Calculations on dissociation of adsorbed ZrF3 into ZrF2* and F* on Al-terminated ZrAl3(110) (D0₂₃ structure) with harmonic transition-state theory on optB88-vdW//rev-vdW-DF2 (remark: the same calculation in rev-vdW-DF2 missed its lab check on barriers) yield a log10 of the forward rate constant in s⁻¹ (200 °C) of 5.8, a log10 of the forward rate constant in s⁻¹ (300 °C) of 7.1, a log10 of the forward rate constant in s⁻¹ (400 °C) of 8.0 and a log10 of the backward rate constant in s⁻¹ (300 °C, per site at unit coverages) of 6.9. With harmonic transition-state theory on r2SCAN+rVV10//rev-vdW-DF2, we obtain for the surface reaction Co(CO)(NO)_ads → Co(NO)_ads + CO_ads at the Al/Co-terminated (110) surface of CoAl (remark: the same calculation in rev-vdW-DF2 missed its lab check on barriers; a ligand is bound by another atom than usual; the energy of spin polarization is rev-vdW-DF2's; the slab's lower magnetic state isn't used) a log10 of the forward rate constant in s⁻¹ (200 °C) of 9.0, a log10 of the forward rate constant in s⁻¹ (300 °C) of 9.9 and a log10 of the forward rate constant in s⁻¹ (400 °C) of 10.6. With harmonic transition-state theory on RPBE//rev-vdW-DF2, we obtain for the elementary step hfac* + CH3OH* → H(hfac)* + CH3O* over Ir(211) (Hhfac: hexafluoroacetylacetone (enol), hfac: hexafluoroacetylacetonate) a log10 of the forward rate constant in s⁻¹ (200 °C, per site at unit coverages) of 4.7, a log10 of the forward rate constant in s⁻¹ (300 °C, per site at unit coverages) of 5.9, a log10 of the forward rate constant in s⁻¹ (400 °C, per site at unit coverages) of 6.7 and a log10 of the backward rate constant in s⁻¹ (300 °C, per site at unit coverages) of 5.8. Calculations on acac* + CH3CH2OH* → Hacac* + CH3CH2O* on Cu(111) (Hacac: acetylacetone (enol), acac: acetylacetonate) with harmonic transition-state theory on rev-vdW-DF2 (remark: this method missed its lab check on barriers; a lower minimum lies just before the saddle) yield a log10 of the forward rate constant in s⁻¹ (200 °C, per site at unit coverages) of 11.7, a log10 of the forward rate constant in s⁻¹ (300 °C, per site at unit coverages) of 11.7 and a log10 of the forward rate constant in s⁻¹ (400 °C, per site at unit coverages) of 11.6. With harmonic transition-state theory on rev-vdW-DF2, we obtain for the reaction Pt(CH2CHCH2)2* → Pt(CH2CHCH2)(CH2CHCH)* + H* on Si-terminated PtSi(011) (axes b < a < c) precovered with 15.8 Si per nm² (1.58 nm² cell) (remark: this method missed its lab check on clean surfaces' barriers; the surface itself rearranges; the layer rearranges into a higher form than its reference, and a lower one may exist; the search may have missed a lower arrangement of the layer; may be too fast, as any rise to the separated fragments isn't counted) a log10 of the forward rate constant in s⁻¹ (200 °C) of -1.2, a log10 of the forward rate constant in s⁻¹ (300 °C) of 1.2, a log10 of the forward rate constant in s⁻¹ (400 °C) of 3.0 and a log10 of the reaction probability per collision from the gas (300 °C) of 0.0. With harmonic transition-state theory on r2SCAN+rVV10//rev-vdW-DF2, we obtain for the reaction CN* → C* + N* on Al/Cu-terminated η2-CuAl(001) (axes b < c < a) (remark: the same calculation in rev-vdW-DF2 missed its lab check on barriers) a log10 of the forward rate constant in s⁻¹ (200 °C) of -19.1, a log10 of the forward rate constant in s⁻¹ (300 °C) of -13.6, a log10 of the forward rate constant in s⁻¹ (400 °C) of -9.7 and a log10 of the backward rate constant in s⁻¹ (300 °C, per site at unit coverages) of -4.7. With harmonic transition-state theory on r2SCAN+rVV10//rev-vdW-DF2, we obtain for the reaction NbCl5* → NbCl4* + Cl* on Si-terminated NbSi2(10-12) precovered with 3.3 N(CH3)2 per nm² (in-plane cell area 1.53 nm²) (remark: the same calculation in rev-vdW-DF2 missed its lab check on clean surfaces' barriers; the layer rearranges into a higher form than its reference, and a lower one may exist; the saddle has no imaginary mode on a rigid slab; the surface itself rearranges; the search may have missed a lower arrangement of the layer; may be too fast, as any rise to the separated fragments isn't counted) a log10 of the forward rate constant in s⁻¹ (200 °C) of 10.8, a log10 of the forward rate constant in s⁻¹ (300 °C) of 11.1 and a log10 of the forward rate constant in s⁻¹ (400 °C) of 11.3. With harmonic transition-state theory on RPBE//rev-vdW-DF2, we obtain for the reaction Cu(CH3)* → Cu* + CH3* on Al/Cu-terminated θ-CuAl2(101) a log10 of the forward rate constant in s⁻¹ (200 °C) of 12.8, a log10 of the forward rate constant in s⁻¹ (300 °C) of 12.8, a log10 of the forward rate constant in s⁻¹ (400 °C) of 12.8 and a log10 of the backward rate constant in s⁻¹ (300 °C, per site at unit coverages) of 9.4. With harmonic transition-state theory on rev-vdW-DF2, we obtain for the decomposition of chemisorbed or physisorbed CH3CH(CH2)CH3 to surface-bound CH3C(CH2)CH3 and H on Al/Ru-terminated RuAl(110) (remark: this method missed its lab check on barriers) a log10 of the forward rate constant in s⁻¹ (200 °C) of 13.0, a log10 of the forward rate constant in s⁻¹ (300 °C) of 13.0, a log10 of the forward rate constant in s⁻¹ (400 °C) of 13.1 and a log10 of the backward rate constant in s⁻¹ (300 °C, per site at unit coverages) of 8.3. With harmonic transition-state theory on rev-vdW-DF2, we obtain for CH3CH2I(ads) → C2H5(ads) + I(ads) on Mo(110) at a Br precoverage of 5.3 nm⁻² (in-plane cell area 1.12 nm²) (remark: this method missed its lab check on clean surfaces' barriers; the layer rearranges into a higher form than its reference, and a lower one may exist) a log10 of the forward rate constant in s⁻¹ (200 °C) of 8.7, a log10 of the forward rate constant in s⁻¹ (300 °C) of 9.5, a log10 of the forward rate constant in s⁻¹ (400 °C) of 10.0 and a log10 of the backward rate constant in s⁻¹ (300 °C, per site at unit coverages) of -1.1. With harmonic transition-state theory on rev-vdW-DF2, we obtain for Mo((CH3)3CN)2(NH3)* → Mo((CH3)3CN)2(NH2)* + H* over Mo/N-terminated β-Mo2N(001) (remark: this method missed its lab check on barriers; the program warned about an electronic state) a log10 of the forward rate constant in s⁻¹ (200 °C) of 3.9, a log10 of the forward rate constant in s⁻¹ (300 °C) of 5.3, a log10 of the forward rate constant in s⁻¹ (400 °C) of 6.3 and a log10 of the backward rate constant in s⁻¹ (300 °C, per site at unit coverages) of -2.0. With harmonic transition-state theory on r2SCAN+rVV10//rev-vdW-DF2, we obtain for the reaction Ni(tmeda)Cl2* → Ni(CH3N(CH3)CH2CHN(CH3)CH3)Cl2* + H* on Al/Ni-terminated NiAl(110) precovered with 11.0 H per nm² (1.64 nm² cell, tmeda: tetramethylethylenediamine) (remark: the same calculation in rev-vdW-DF2 missed its lab check on clean surfaces' barriers; the surface itself rearranges; may be too fast, as any rise to the separated fragments isn't counted; may be bound too weakly, as this method favours another spin) a log10 of the forward rate constant in s⁻¹ (200 °C) of -17.6, a log10 of the forward rate constant in s⁻¹ (300 °C) of -12.3, a log10 of the forward rate constant in s⁻¹ (400 °C) of -8.6 and a log10 of the reaction probability per collision from the gas (300 °C, if the layer doesn't block it) of -15.7. With harmonic transition-state theory on r2SCAN+rVV10//rev-vdW-DF2, we obtain for the reaction Ru(dmbd)(CO)3* → Ru(CH3C(CH)C(CH2)CH3)(CO)3* + H* on Ru(0001) precovered with 10.1 H per nm² (1.59 nm² cell, dmbd: 2,3-dimethylbutadiene) (remark: the same calculation in rev-vdW-DF2 missed its lab check on clean surfaces' barriers; a ligand is bound by another atom than usual; the search may have missed a lower arrangement of the layer; may be too fast, as any rise to the separated fragments isn't counted) a log10 of the forward rate constant in s⁻¹ (200 °C) of 7.7, a log10 of the forward rate constant in s⁻¹ (300 °C) of 8.7 and a log10 of the forward rate constant in s⁻¹ (400 °C) of 9.4. With harmonic transition-state theory on RPBE//rev-vdW-DF2, we obtain for the reaction Mo(C6H6)2* → Mo(cyclo[CCHCHCHCHCH])(C6H6)* + H* on Si-terminated tetragonal MoSi2(112) precovered with 3.6 N(CH3)2 per nm² (in-plane cell area 1.65 nm²) (remark: the surface itself rearranges; may be too fast, as any rise to the separated fragments isn't counted; the reactant is unbound in this method, so this means little) a log10 of the forward rate constant in s⁻¹ (200 °C) of -17.1, a log10 of the forward rate constant in s⁻¹ (300 °C) of -12.0 and a log10 of the forward rate constant in s⁻¹ (400 °C) of -8.5. With harmonic transition-state theory on rev-vdW-DF2, we obtain for SiCl4* ⟶ SiCl3* + Cl* on the Si-terminated ZrSi2(021) surface (c < a < b) (remark: this method missed its lab check on barriers; DFT didn't follow the whole path) a log10 of the forward rate constant in s⁻¹ (200 °C) of 9.2, a log10 of the forward rate constant in s⁻¹ (300 °C) of 9.7, a log10 of the forward rate constant in s⁻¹ (400 °C) of 10.1, a log10 of the backward rate constant in s⁻¹ (300 °C, per site at unit coverages) of -4.8 and a log10 of the reaction probability per collision from the gas (300 °C) of -3.1. With harmonic transition-state theory on r2SCAN+rVV10//rev-vdW-DF2, we obtain for the reaction Rh(EtCp)(cod)* → Rh(cyclo[CH2CH2CHCHCH2CHCHCH])(EtCp)* + H* on Rh(211) precovered with 7.9 O per nm² (1.78 nm² cell, cod: 1,5-cyclooctadiene) (remark: the same calculation in rev-vdW-DF2 missed its lab check on clean surfaces' barriers; the layer rearranges into a higher form than its reference, and a lower one may exist; the slab's lower magnetic state isn't used; may be too fast, as any rise to the separated fragments isn't counted) a log10 of the forward rate constant in s⁻¹ (200 °C) of 5.2, a log10 of the forward rate constant in s⁻¹ (300 °C) of 6.3, a log10 of the forward rate constant in s⁻¹ (400 °C) of 7.2 and a log10 of the reaction probability per collision from the gas (300 °C, if the layer doesn't block it) of 0.0. Calculations on IrCl(CO)3* → IrCl(CO)2* + CO* over IrAl(110) terminated by Al and Ir, H precoverage 7.8 nm⁻² (in-plane cell area 1.02 nm²) with harmonic transition-state theory on RPBE//rev-vdW-DF2 (remark: a bond is so stretched that an adsorbate may be little more than its pieces; an adsorbed state may be short-lived; the layer rearranges into a higher form than its reference, and a lower one may exist; may be too fast, as any rise to the separated fragments isn't counted; further bonds break past the saddle) yield a log10 of the forward rate constant in s⁻¹ (200 °C) of 7.2, a log10 of the forward rate constant in s⁻¹ (300 °C) of 8.1 and a log10 of the forward rate constant in s⁻¹ (400 °C) of 8.7. Calculations on the reaction NiCp2* → Ni(Cp)* + (Cp)* on Ni/Si-terminated NiSi(111) precovered with 5.2 Cl per nm² (in-plane cell area 1.54 nm²) with harmonic transition-state theory on rev-vdW-DF2 (remark: this method missed its lab check on clean surfaces' barriers; the layer rearranges into a higher form than its reference, and a lower one may exist; the search may have missed a lower arrangement of the layer; DFT didn't follow the whole path; may be too fast, as any rise to the separated fragments isn't counted) yield a log10 of the forward rate constant in s⁻¹ (200 °C) of -2.9, a log10 of the forward rate constant in s⁻¹ (300 °C) of -0.2 and a log10 of the forward rate constant in s⁻¹ (400 °C) of 1.6. With harmonic transition-state theory on rev-vdW-DF2, we obtain for AlCl3* dissociation into AlCl2* and Cl* on Al-terminated Al3Ti(110) with 8.6 preadsorbed Br atoms per nm² (in-plane cell area 1.4 nm²) (remark: this method missed its lab check on clean surfaces' barriers; the surface itself rearranges; the layer has a lower arrangement that the search missed; the layer rearranges into a higher form than its reference, and a lower one may exist; may include a further rebuilding of the surface; only an estimate, as no saddle converged; may be too fast, as any rise to the separated fragments isn't counted) a log10 of the forward rate constant in s⁻¹ (200 °C) of 0.2, a log10 of the forward rate constant in s⁻¹ (300 °C) of 2.2 and a log10 of the forward rate constant in s⁻¹ (400 °C) of 3.6. Calculations on the reaction Ni(CH2CHCH2)(Cp)* → Ni(cyclo[CCHCHCHCH])(CH2CHCH2)* + H* on Ni-terminated δ-Ni2Si(100) (axes b < a < c) precovered with 5.7 CH3 per nm² (in-plane cell area 1.05 nm²) with harmonic transition-state theory on rev-vdW-DF2 (remark: this method missed its lab check on clean surfaces' barriers; the layer rearranges into a higher form than its reference, and a lower one may exist; the barrier may be too low, as DFT didn't follow the whole path; may be too fast, as any rise to the separated fragments isn't counted) yield a log10 of the forward rate constant in s⁻¹ (200 °C) of 7.6, a log10 of the forward rate constant in s⁻¹ (300 °C) of 8.4 and a log10 of the forward rate constant in s⁻¹ (400 °C) of 9.0. Calculations on the reaction RhCl3* + H* → RhCl2* + HCl* on Si-terminated MnP-type RhSi(011) (axes b < a < c) precovered with 15.2 H per nm² (in-plane cell area 1.58 nm²) with harmonic transition-state theory on r2SCAN+rVV10//rev-vdW-DF2 (remark: the same calculation in rev-vdW-DF2 missed its lab check on clean surfaces' barriers; an adsorbed state may be short-lived; the barrier may be too low, as DFT didn't follow the whole path; a lower path may have been missed; may be too fast, as any rise to the separated fragments isn't counted) yield a log10 of the forward rate constant in s⁻¹ (200 °C, per site at unit coverages) of -0.6, a log10 of the forward rate constant in s⁻¹ (300 °C, per site at unit coverages) of 2.0 and a log10 of the forward rate constant in s⁻¹ (400 °C, per site at unit coverages) of 3.8. Calculations on the reaction Ti(N(CH3)2)2Cl2* → Ti(N(CH3)2)2Cl* + Cl* on Al-terminated γ-TiAl(110) precovered with 3.7 N(CH3)2 per nm² (in-plane cell area 1.37 nm²) with harmonic transition-state theory on optB88-vdW//rev-vdW-DF2 (remark: the same calculation in rev-vdW-DF2 missed its lab check on clean surfaces' barriers; the program warned about an electronic state; the layer rearranges into a higher form than its reference, and a lower one may exist; may be too fast, as any rise to the separated fragments isn't counted) yield a log10 of the forward rate constant in s⁻¹ (200 °C) of -6.5, a log10 of the forward rate constant in s⁻¹ (300 °C) of -3.9, a log10 of the forward rate constant in s⁻¹ (400 °C) of -2.1 and a log10 of the reaction probability per collision from the gas (300 °C, if the layer doesn't block it) of -14.8. Calculations on the dissociation of SiH2Cl2* into SiH2Cl* and Cl* on the Si-terminated Mo3Si(110) surface precovered with 8.9 Si atoms/nm² (in-plane cell area 1.35 nm²) with harmonic transition-state theory on optB88-vdW//rev-vdW-DF2 (remark: the same calculation in rev-vdW-DF2 missed its lab check on clean surfaces' barriers) yield a log10 of the forward rate constant in s⁻¹ (200 °C) of 4.6, a log10 of the forward rate constant in s⁻¹ (300 °C) of 5.8, a log10 of the forward rate constant in s⁻¹ (400 °C) of 6.7, a log10 of the backward rate constant in s⁻¹ (300 °C, per site at unit coverages) of 0.9 and a log10 of the reaction probability per collision from the gas (300 °C) of -5.3. With harmonic transition-state theory on rev-vdW-DF2, we obtain for the reaction Co(EtCp)2* → Co(cyclo[C(CHCH3)CHCHCHCH])(EtCp)* + H* on Si-terminated CoSi2(111) precovered with 16.1 Si per nm² (in-plane cell area 1.49 nm²) (remark: this method missed its lab check on clean surfaces' barriers; may be too fast, as any rise to the separated fragments isn't counted) a log10 of the forward rate constant in s⁻¹ (200 °C) of 1.1, a log10 of the forward rate constant in s⁻¹ (300 °C) of 3.2, a log10 of the forward rate constant in s⁻¹ (400 °C) of 4.7 and a log10 of the reaction probability per collision from the gas (300 °C) of -2.0.